| formula | space group | case | theory | calculated E_gap [eV] |
|---|---|---|---|---|
| In2GaP2As | P3m1 | - | GW (G₀W₀@PBE) | 1.25 |
| H2Mg2SiO5 | Imm2 | +2% biaxial strain in (001), no Poisson relaxation | SCAN | 4.82 |
| Pb3CdTe4 | Imma | -2.4% biaxial strain in the (100) plane, other dimensions held | DFT-LDA | 0.00 |
| Al3CuNi2 | P4mm | +0.8% [001] uniaxial strain | LAK | 0.00 |
| PbSnCl4 | R-3m | -3.6% biaxial strain in the (11-20) plane | PBE0@PBE | 4.50 |
| SnCuAg2 | P3m1 | pressurized to 20 GPa | r2SCAN+rVV10 | 0.00 |
| Si3H | - | 2D sheet, under an in-plane biaxial strain of +2% | HSE06 hybrid DFT | 1.47 |
| trirutile lithium hexafluorotitanate | - | - | B3LYP | 6.82 |